Calculated properties

Formula; Space group; Case; Theory; Electron effective mass [mₑ]
MgCd3Hf4N8; C2, monoclinic; lattice fixed to that of MgZn3Hf4N8; r²SCAN; 0.48
Ga2Al4P3As3; Pm, monoclinic; biaxially strained by -1% in the (001) plane; GGA-PBEsol; 0.33